Simulation summary

We ran an optimally tuned hybrid (PBE-based) on anti-Ruddlesden–Popper Ca4As2O (space group I4/mmm) and found that its SR exact-exchange weight from optimal tuning is 31.8 % and its spread Ω of the Wannier function used in the optimal tuning is 3.17 Å².

When Heusler PbPd2Y is calculated with r2SCAN, the rigidity modulus is 25 GPa and the tensile modulus is 68 GPa.